crystal & space group & case & method & remark & result \\
\hline
calcium iridium oxide (Ca2IrO4) & Cmmm & - & vdW-DF2 & - & N(E) within ~0.4 eV of E_F 0.438 states/eV per atom \\
Ba-Sr-Pd-Zn compound BaSrPd2Zn2 & P-3m1 & In_Zn defect, 1 of 8 replaced & GGA-PBEsol & - & N(E) within ~0.4 eV of E_F 0.437 states/eV per atom \\
GeSi2O6 & C2/c & V substituting for Ge, 1 in 4 & r2SCAN meta-GGA & - & energy of substitution -1.83 eV \\
scandium titanium silicide (ScTiSi) & P4/nmm & - & GGA-PBEsol & - & volume 17.6 Å³ per atom \\
europium cobalt germanide (EuCoGe3) & I4mm & (100)-oriented surface, 4.2 Å thin film & GGA-PBEsol & doubtful & magnetization M 1.48 μB/atom \\
Mg2Ge2Se3Te3 & Cm & - & r2SCAN meta-GGA & - & volume 27.7 Å³ per atom \\
GaS & R-3m & Ge substituting for Ga, 1 in 14 & rVV10 & - & energy of substitution 1.78 eV \\
hafnium telluride (Hf2Te) & - & (100) slab, ~8 Å thick, outermost Hf replaced by Ti & r2SCAN meta-GGA & - & magnetization M 0.45 μB/atom \\
In5AlAs2Sb4 & P1 & - & r2SCAN meta-GGA & - & a-axis lattice constant 4.479 angstrom; cell parameter along the b axis 8.981 angstrom; unit-cell edge length c 10.05 angstrom \\
Ti3MoC3N & R3m & - & r2SCAN+SOC & - & N(E) within ~0.2 eV of E_F 0.364 states/eV per atom \\
Ca-Mg compound CaMg3 & P63/mmc & (0001)-oriented surface, 10.6 Å thin film & r2SCAN meta-GGA & - & work function 3.61 eV \\
Ba-Au-Ga compound BaAuGa2 & Cmcm & (001)-oriented surface, 7.2 Å thin film & HSE06 hybrid DFT & - & work function 2.98 eV \\